hexagonal WC (tungsten monocarbide) in P$\bar{6}$m2, substitutional Co on the W site
functional: r2SCAN
remark: not checked against measurements
solution energy (against bulk Co and bulk W): 3.02 eV

gas-phase ion-pair formation e⁻ + CNMe → NMe⁺ (rearranged) + C⁻ + e⁻, parent molecule: methyl isocyanide
functional: PBE0-D3(BJ)//ωB97X-D3(BJ)
remark: not checked against measurements
thermochemical threshold energy at 0 K: 14.89 eV

gas-phase reaction Zr(NMe2)3(OEt) → Zr(NMe2)3(OH) + C2H4
functional: transition-state theory on ωB97M-V//PBE0-D3(BJ)
remark: not checked against measurements
log10 of the high-pressure rate constant in s⁻¹ (200 °C): -17.8
log10 of the high-pressure rate constant in s⁻¹ (300 °C): -12.3
log10 of the high-pressure rate constant in s⁻¹ (400 °C): -8.5

the gas-phase dissociative electron attachment e⁻ + TeO2Cl2 → TeOCl2⁻ + O
functional: CCSD(T)//ωB97X-D3(BJ)
remark: not checked against measurements
thermochemical threshold energy at 0 K: -0.49 eV

single Ru adatom on one pseudomorphic layer of Pd grown on W(110)
functional: r2SCAN+rVV10
remark: the added element's arrangement is assumed
distance to the nearest Pd atom (at the easiest hop's saddle): 2.51 Å
height above the clean surface's outermost atom (at the easiest hop's saddle): 2.05 Å
Bader charge (at the easiest hop's saddle): 0.14 e
magnitude of its Hirshfeld spin moment (at the easiest hop's saddle): 2.87 μB

RhCl* → Rh* + Cl* step on Si-terminated RhSi(011), a MnP-type structure indexed with b < a < c
functional: optB88-vdW//rev-vdW-DF2
remark: the same calculation in rev-vdW-DF2 missed its lab check
activation barrier from the adsorbed reactant: 0.26 eV

low-density a-InGaZnO$_{4}$ model with ρ = 5.24 g·cm⁻³, H atom (of a hydroxyl; nearest O at 0.967 and 2.72 Å; its O has In at 2.14 Å (which has 6 O), In at 2.17 Å (5 O)) at interstitial H (charge +1; as a hydroxyl; nearest metals In at 2.6 Å, In at 2.7 Å, Ga at 3.0 Å, Ga at 3.1 Å and Zn at 3.1 Å)
functional: r2SCAN
remark: such values missed their lab check, which had only other elements; a learned potential made the glass
quadrupole coupling C_Q of ²H: 0.304 MHz
field-gradient asymmetry η: 0.01

bare Co(0001), MoCl5 adsorbed on a full inhibitor layer of 3-hexyne (bound by hexyne → C6H9* + ½ H2; 3.4 per nm²), 1.47 nm² cell, gas at 10 Pa
functional: transition-state theory on rev-vdW-DF2//r2SCAN+rVV10
remark: not checked against measurements; each molecule is taken to wait as the bound ion; the adsorbed precursor is ionized, so this holds only at about one per cell; with estimated vibrations
log10 of the equilibrium fractional coverage by the intact molecule, ignoring reactions (400 °C): -3.6

amorphous ZrO2 on amorphous Al2O3, Al atom (bonded to 5 O at 1.76 to 1.90 Å; 4.4 Å from the defect's centre; 0.3 Å into the amorphous Al2O3 from the interface) at interstitial H (charge +1; 1.6 Å into the amorphous Al2O3 from the interface) in a stack
functional: r2SCAN ΔSCF on HSE06 geometries
remark: atoms' shifts narrowly missed their lab check; one small model of the interface; the frozen core made Al's shifts 12% off in test molecules
core-level Al 2p binding-energy shift (relative to the same atom without the defect): 0.25 eV

gas-phase reaction e + MgI(OH) → Mg(OH) + I⁺ + 2e
functional: PBE0-D3(BJ)//ωB97X-D3(BJ)
remark: not checked against measurements
thermochemical threshold energy at 0 K: 13.75 eV

intermediate in the aqueous cleavage of the Si-F bond of Si(SiH3)3-F (a cluster model of silicon after a halogen's etch) by water, 6 further explicit waters, in pure water, associative path; at this point: adduct
functional: ωB97M-V/SMD//B3LYP-D4
Si-F Wiberg bond order (bond to the leaving group): 0.48
intrinsic atomic orbital charge on the central Si: 0.51 e
intrinsic atomic orbital charge on the leaving F: -0.61 e
Si-O Wiberg bond order (new bond): 0.17

interstitial O at the Σ5 (310)[001] symmetric tilt grain boundary in fluorite NiSi$_{2}$, one solute atom per 0.92 nm²
functional: RPBE
remark: not checked against measurements
segregation energy from an interstitial site in bulk NiSi2 (negative if bound) (most stable site): -1.55 eV

near-interface N dangling bond back-bonded to three Ga for Si$_{3}$N$_{4}$ on polar Al$_{0.25}$Ga$_{0.75}$N faces, 0.9 Å into the Al0.25Ga0.75N from interface 2, the N face, (000-1), of Al0.25Ga0.75N against Si3N4, total charge 0, reaction: N• + H2 → N-H + H
functional: RPBE
remark: one path at one site in one model; the released atom ends up bonded, not free; the start is hardly a minimum; not checked against measurements
energy of the initial state relative to the neutral dangling bond alone and H2 in the gas: 1.20 eV

reaction H2* → 2 H* on Al-terminated RuAl(100) precovered with 14.9 F per nm², 1.07 nm² cell
functional: harmonic transition-state theory on RPBE//rev-vdW-DF2
remark: the surface itself rearranges
log10 of the forward rate constant in s⁻¹ (200 °C): -10.8
log10 of the forward rate constant in s⁻¹ (300 °C): -7.2
log10 of the forward rate constant in s⁻¹ (400 °C): -4.7
log10 of the backward rate constant in s⁻¹ (300 °C, per site at unit coverages): -7.6
log10 of the reaction probability per collision from the gas (300 °C, if the layer doesn't block it): -19.7

hexagonal Ru (elemental ruthenium) in P6$_{3}$/mmc, interstitial H paired with Al substituting for Ru, 96-site supercell, 3.54 Å apart, sharing 2 host neighbours, H beside 6 Ru
functional: r2SCAN
remark: not checked against measurements
binding energy (positive if they attract): 0.019 eV

Ti(NH3)CpCl3 adsorbed on N/Ti-terminated TiN(100)
functional: rev-vdW-DF2
shortest bond from adsorbate Cl to surface Ti: 2.55 Å
longest Ti-C bond length within the adsorbate: 2.40 Å
longest C-C bond length within the adsorbate: 1.43 Å
longest Ti-Cl bond length within the adsorbate: 2.48 Å
Ti-N bond length within the adsorbate: 2.25 Å

zincblende indium monophosphide, substitutional Sb on the In site
functional: r2SCAN+rVV10
distance from the Sb atom to its nearest neighbour, P (charge +1): 2.59 Å
displacement of the Sb atom from the lattice site (charge +1): 0.09 Å
distance from the Sb atom to its nearest neighbour, P (charge 0): 2.62 Å
displacement of the Sb atom from the lattice site (charge 0): 0.45 Å

amorphous BN (sp²-bonded) containing one interstitial Ru atom, charge +2, Fermi level at mid-gap, mean over cells' lowest sites
functional: DD-PBE0 on r2SCAN geometries
remark: not checked against measurements; the glass is a bond-switching model; the glass settled further in some cells
solution energy (against a free Ru atom): -2.20 eV

SiO$_{2}$ glass with six Si atoms per OH group (represented by Si$_{36}$O$_{75}$H$_{6}$), reaction Si-OH + H2O → Si-OH + H2O of one molecule with one Si-OH bond, at one 1.61 Å bond picked for a low transition state, with the attacked Si bonded to 4 O, and the leaving O to 1 H and 1 Si at an angle of 120° to the bond
functional: r2SCAN+rVV10
remark: barely checked against measurements; the glass is a bond-switching model; probably about 0.2 eV too low, to judge by coupled cluster on molecules
transition-state energy (relative to the free gas and the empty glass): 0.61 eV
activation barrier (from the molecule's lowest state beside the bond): 1.45 eV

diamond cubic elemental silicon, substitutional Ag atom, net spin 1 μB at charge 0 and 2 μB at charge -1
functional: HSE06
remark: the spin is unsure
mass-weighted displacement ΔQ between the charge states (0/-1): 1.73 amu^½ Å
largest displacement of an atom between the charge states (0/-1): 0.11 Å

*CH$_{2}$CH + *O → *C$_{2}$H$_{2}$ + *OH on Ni(111)
functional: RPBE//rev-vdW-DF2
activation barrier from the separately adsorbed reactants: 1.10 eV

Σ29 (520)[001] symmetric tilt grain boundary in diamond-cubic C
functional: r2SCAN
remark: not checked against measurements
grain boundary energy: 3.418 J/m²
excess volume per area: 0.11 Å

hydroxylated (111) facet of bixbyite-structured In$_{2}$O$_{3}$ with 3.4 bridged OH groups/nm², band of the rock of CH3 bonded to Si (mixed with the antisymmetric Si-C stretch of CH3 bonded to Si; the 3rd highest in wavenumber of 3 such; 3 modes per cell) at the reacting site after the step O-H* + SiMe3(NMe2) → O-SiMe3* + HNMe2, 1.8 nm² cell
functional: r2SCAN+rVV10
remark: such values missed their lab check in r2SCAN+rVV10; noisy force constants; the product may have lower forms
harmonic wavenumber of the band's lowest mode: 664 cm-1
harmonic wavenumber of the band's highest mode: 686 cm-1

free pair of neutral niobium and barium atoms, lowest electronic state found, classical scattering by the repulsive part of the potential, by centre-of-mass energy
functional: scalar-relativistic MP2
remark: not checked against measurements; less sure, as one determinant describes the pair poorly
momentum-transfer cross section (at 100 eV): 5.64 Å²
momentum-transfer cross section (at 300 eV): 3.59 Å²
momentum-transfer cross section (at 1000 eV): 1.95 Å²
momentum-transfer cross section (at 3000 eV): 1.05 Å²